{"formula": "clean anatase TiO2(101)", "case": "reaction Ti(NMe2)3* → Ti(NMe2)2* + NMe2* (further dissociation; following Ti(NMe2)4 → Ti(NMe2)3* + NMe2*; the grafted Ti is bonded to three O of the surface), 1.16 nm² cell", "xc": "r2SCAN+rVV10", "remark": "not checked against measurements", "total-energy change on reaction [eV]": 1.11, "reaction energy (to the product, at the best site found) [eV]": 0.04}
{"formula": "monoclinic HfO2 with a fluorinated (001) face carrying bridging fluorine at an areal density of 7.6 nm⁻²", "case": "C atom (bonded to O and 2 C, and to O of the surface) of intact adsorbed hexafluoroacetylacetone (enol), coverage 0.95 per nm²", "xc": "HSE06 ΔSCF on r2SCAN+rVV10 geometries", "remark": "its lab check passed, but had no case like this; one of several forms of this termination; the surface is metastable, as it has a lower form; at best metastable, as a reacted form is lower", "C 1s core-level binding energy (CLBE, from the surface's pre-adsorption vacuum level, aligned to one measured peak) [eV]": 294.95}
{"formula": "4H-SiC", "sg": "P63mc", "case": "Hg on Si's site, 4H polytype, charge +1, spin 3/2, on the hexagonal site of Si, about C3v symmetry, nucleus: Si with 4 C at 1.86 to 1.88 Å, 1.86 Å from the atom with the most spin, mean of 3 alike, the higher in isotropic coupling's size of 2 such", "xc": "PBEsol on HSE06 geometries", "remark": "the isotropic part lacks core polarization", "isotropic ²⁹Si hyperfine parameter A_iso [MHz]": 3.38, "axial component b of the ²⁹Si hyperfine tensor (A∥ = a + 2b) [MHz]": -0.39}
{"formula": "the second intermediate in the aqueous cleavage of the Si-N bond of SiF2-NH in the ring SiF2NH(SiH2NH) (a cluster model of silicon nitride) by water (helped by H3PO4)", "case": "3 further explicit waters, etchant at 1 mol/L, associative path; at this point: adduct", "xc": "B3LYP-D4/C-PCM", "length of the Si–N bond to the leaving group [angstrom]": 1.717, "silicon–oxygen distance in the new bond [angstrom]": 1.664, "angle subtended at the central atom by the added group and the leaving group [degrees]": 123}
{"formula": "a-In-Ga-O (cation ratio In:Ga = 2:1)", "case": "O atom (neighbours In at 2.12 Å (which has 5 O), In at 2.13 Å (5 O), Ga at 2.20 Å (5 O), In at 2.38 Å (6 O); 2.22 Å from the defect) at an O vacancy (charge +2; the missing O was bonded to 4 In; nearest metals In at 2.2 Å, In at 2.3 Å, In at 2.3 Å, In at 2.5 Å and In at 3.6 Å)", "xc": "r2SCAN with a full core hole", "remark": "such values missed their lab check; a learned potential made the glass", "chemical shift of the O K absorption edge onset vs. the same atom with the defect absent [eV]": 0.03, "O K-edge XAS spectral centroid relative to that of the same atom in the absence of the defect [eV]": -0.95}
{"formula": "Fe_Ti at the 180° (110) domain wall in tetragonal PbTiO3", "case": "with a and b clamped to SrTiO3, charge -1, defect at (0.5, 0.5, 0.5) of the non-polar parent's cell, one defect per 91 Å² of wall", "xc": "LDA on r2SCAN+rVV10 geometries", "remark": "not checked against measurements; uncorrected for its images' field, which can attract the wall; may not be converged with the cell's length", "domain-wall step barrier through the defect, easier direction [eV]": 0.186, "activation energy of the single wall step that crosses the defect, taken in the harder direction [eV]": 0.188, "maximum cumulative energy rise as the domain wall passes the defect, easier direction [eV]": 0.393, "highest overall energy barrier for domain-wall motion past the defect in the harder direction [eV]": 0.394}
{"formula": "Ru(10-10) with 4.4×10¹⁴ F/cm² on its terrace", "case": "etch step *RuF2 + *F → RuF3(g) (the Ru is an adatom, and takes F from the terrace), 0.92 nm² cell", "xc": "r2SCAN+rVV10", "remark": "not checked against measurements; r2SCAN+rVV10's magnetism here may be an artefact; the open-shell product is less sure", "ΔE_rxn (to separated products) [eV]": 4.73}
{"formula": "W2C", "sg": "P-31m, trigonal", "case": "Ge diffusion via vacancies, on W's site, paired with a vacancy of W", "xc": "RPBE on r2SCAN geometries", "remark": "not checked against measurements; activation energies built on it missed their lab check", "activation energy for migration in the [001] direction [eV]": 3.12, "upper limit on the migration energy for diffusion in all three dimensions [eV]": 3.58, "highest saddle-point energy for solute jumps, relative to the most stable solute–vacancy pair [eV]": 2.83}
{"formula": "GaN(10-10), with one NH2 on each top Ga and one H on each top N", "case": "etch step *Ga + *NH2 + HCl(g) → *Ga-Cl + NH3(g) (HCl turning NH2 into NH3; once the site has reacted with 1 HCl), 0.99 nm² cell", "xc": "r2SCAN+rVV10", "remark": "includes the relief of any strain from the step before; other bonds change too", "newly formed Ga–Cl bond distance in the product state [angstrom]": 2.34}
{"formula": "reaction Sc(acac)3* → Sc(CH3C(O)CHC(CH2)O)(acac)2* + H* on Al/Sc-terminated Al3Sc(111) precovered with 15.3 Al per nm²", "case": "2.03 nm² cell, acac: acetylacetonate", "xc": "harmonic transition-state theory on r2SCAN+rVV10//rev-vdW-DF2", "remark": "the same calculation in rev-vdW-DF2 missed its lab check on clean surfaces' barriers; the surface itself rearranges; an adsorbed state may be short-lived; the layer rearranges into a higher form than its reference, and a lower one may exist; may be too fast, as any rise to the separated fragments isn't counted", "log₁₀ of the forward rate constant kf (s⁻¹) at 200 °C": 3.0, "log₁₀ of the forward rate constant kf (s⁻¹) at 300 °C": 4.7, "log₁₀ of the forward rate constant kf (s⁻¹) at 400 °C": 6.0}
{"formula": "amorphous indium gallium zinc oxide with an atomic ratio of In:Ga:Zn = 2:3:1", "case": "O atom (bonded to 2 In and 1 Ga at 1.85 to 2.19 Å), defect-free, quenched sample 3", "xc": "DFT (r2SCAN)", "remark": "such values missed their lab check; a learned potential made the glass", "¹⁷O NMR quadrupolar coupling parameter C_Q [MHz]": 5.84, "electric field gradient asymmetry parameter": 0.53}
{"formula": "otherwise H-covered Si(110)", "case": "band of the bend of GeH bonded to Ge and two Si (2 modes per cell) at the reacting site after the step PH3(g) → PH2* + H* (at two bonded surface atoms (bare Ge and bare Ge)), 1.3 nm² cell", "xc": "r2SCAN+rVV10", "remark": "not checked against measurements; the product may have lower forms", "absolute IR intensity A per cell (E-field perpendicular to the surface) [km/mol]": 1.2}
{"formula": "layered hexagonal (held flat) AlN with Mg on 8.33% of the cation sites and Si on 8.33% of the cation sites", "case": "clamped to the wurtzite phase's (0001) plane at -3% biaxial strain, one quasi-random Al40Mg4Si4N48 cell", "xc": "HSE06 on r2SCAN+rVV10 geometries", "remark": "not checked against measurements", "ΔE relative to the wurtzite film [meV per formula unit]": 662.0}
{"formula": "breakdown of CHCHCCHCH already adsorbed on iridium (100) into CHCHCCH* and CH*", "xc": "rev-vdW-DF2", "remark": "not checked against measurements", "reaction energy relative to isolated adsorbed species, without coadsorbate interactions [eV]": -0.13}
{"formula": "5-layer stack of InSe in AbbA BccB AbbA BccB CaaC stacking", "case": "sites lettered from the bottom, anions in capitals", "xc": "rev-vdW-DF2", "remark": "not checked against measurements; sensitive to the choice of valence shells", "distance between neighboring atomic planes at the interface of layers 1 and 2 from the bottom [angstrom]": 3.009, "distance between neighboring atomic planes at the interface of layers 2 and 3 from the bottom [angstrom]": 3.005, "distance between neighboring atomic planes at the interface of layers 3 and 4 from the bottom [angstrom]": 3.006, "distance between neighboring atomic planes at the interface of layers 4 and 5 from the bottom [angstrom]": 3.010}
{"formula": "Q³ α-cristobalite SiO2(101) surface (4.9 SiOH nm⁻²)", "case": "band of the O-H stretch of weakly hydrogen-bonded OH bonded to Si (the lower in wavenumber of 2 such; one mode per cell) at the reacting site before the step O-SiMe3* + AlMe2(OiPr) → O-AlMe(OiPr)* + SiMe4 (earlier: SiMe3(NMe2) binds at O-H and loses NMe2 as HNMe2), 1.6 nm² cell", "xc": "DFT-PBEsol", "remark": "not checked against measurements", "absolute IR intensity A per cell (E-field perpendicular to the surface) [km/mol]": 16}
{"formula": "ALD surface step CH3OH* + Cl* → CH3O* + HCl* on Mo(110) with 8.9 nm⁻² of preadsorbed Cl", "case": "1.12 nm² cell", "xc": "harmonic transition-state theory on r2SCAN+rVV10//rev-vdW-DF2", "remark": "the same calculation in rev-vdW-DF2 missed its lab check on clean surfaces' barriers; the saddle has no imaginary mode on a rigid slab", "200 °C forward rate constant per site at unit coverages, log10(k/s⁻¹)": 3.0, "300 °C forward rate constant per site at unit coverages, log10(k/s⁻¹)": 4.1, "400 °C forward rate constant per site at unit coverages, log10(k/s⁻¹)": 4.9}
{"formula": "NiSi(010) slab with one Hf atom substituted at the Ni site 1.6 Å below its Ni/Si-terminated surface", "case": "axes b < a < c, Hf relaxes off the site", "xc": "rev-vdW-DF2", "remark": "metastable, as a structure with a displaced host atom lies lower", "height of the hafnium atom over the uppermost atoms of the pristine surface [angstrom]": -0.97, "Hf offset from the lattice site [angstrom]": 0.81, "nearest Hf–Si separation [angstrom]": 2.60, "nearest Hf–Ni separation [angstrom]": 2.60, "Bader charge of the hafnium atom [e]": 1.31, "maximum atomic displacement d_max in the host [angstrom]": 1.08}
{"formula": "Ti", "sg": "P6_3/mmc, hexagonal", "case": "Nb substituting for Ti at the unstable stacking fault for 1/3[-12-10] slip on (10-10)", "xc": "DFT (r2SCAN)", "remark": "this method probably overstates the magnetism", "μ(Nb) at the nearest site to the fault plane [μ_B]": 0.27, "local magnetic moment on Nb in the bulk-like region away from the fault [μ_B]": 0.00}
{"formula": "Au", "sg": "Fm-3m", "case": "free-standing 5 nm thick (111) film, 21 atomic layers", "xc": "RPBE on rescaled r2SCAN geometries", "density of states at the Fermi level [states/(eV atom)]": 0.298}
{"formula": "the reaction SiH3N(CH3)2* → SiH2N(CH3)2* + H* on Si-terminated tetragonal WSi2(112) precovered with 9.6 CO per nm²", "case": "1.24 nm² cell", "xc": "harmonic transition-state theory on r2SCAN+rVV10//rev-vdW-DF2", "remark": "the same calculation in rev-vdW-DF2 missed its lab check on clean surfaces' barriers; the layer has a lower arrangement that the search missed; the barrier may be far too high, as the path may not begin at the reactant's lowest pose; the saddle has no imaginary mode on a rigid slab; the surface itself rearranges; counts from the reactant's rearranged layer; the search may have missed a lower arrangement of the layer; may include a further rebuilding of the surface; the layer is metastable; any barrier to entering the layer is left out; may be too fast, as any rise to the separated fragments isn't counted", "log10 γ (reaction probability per gas-phase collision with the surface, no blocking by the layer, 300 °C)": -7.8}
{"formula": "substitutional chlorine impurity (Cl_O) in amorphous In2O3", "case": "mean over sites", "xc": "HISS", "remark": "a learned potential made the glass; not checked against measurements; the sites that gave a value needn't be typical; some of the neutral vacancies are shallow in r2SCAN, and may ionise in a larger cell", "Fermi level, counted upwards from the conduction band minimum, at which the ion takes two electrons and parts into a neutral O vacancy and a distant ion (charge +1) [eV]": 0.38}
{"formula": "SiF2I2* dissociation to SiF2I* + I* over the hexagonal MoSi2(10-11) surface with Si termination", "xc": "harmonic transition-state theory on optB88-vdW//rev-vdW-DF2", "remark": "the same calculation in rev-vdW-DF2 missed its lab check on barriers; the surface itself rearranges", "log10 of the reverse rate constant in s⁻¹ at 300 °C, per site at unit coverages": -2.7}
{"formula": "the product complex of the gas-phase ligand exchange Ta(CH3O)5 + AlCl3 → Ta(CH3O)4Cl + Al(CH3O)Cl2", "case": "singlet", "xc": "ωB97X-D3(BJ)", "entropy change from the isolated reactants at 298 K and 1 bar [J/(mol K)]": -207.4, "O–Al distance for the extra bond between the two reactants [angstrom]": 1.79, "O-Al MBO (additional reactant–reactant bond)": 0.75, "sum of Hirshfeld atomic charges Σq over the fragment from reactant 1 [e]": 0.28}